[r2SCAN meta-GGA] Ba8Pt5 (space group Amm2): volumetric mass density = 7.56 g cm⁻³, signed distance to the hull of all other phases (positive above) = 47 meV/atom, atomisation energy per atom = 4.17 eV/atom, DOS at the Fermi level = 0.45 per eV per atom
[r2SCAN meta-GGA] orthorhombic Ta2Ir3B5 (space group Cmcm): volumetric mass density = 15.27 g cm⁻³, signed distance to the hull of all other phases (positive above) = 307 meV/atom, atomisation energy per atom = 7.11 eV/atom, DOS at the Fermi level = 0.39 per eV per atom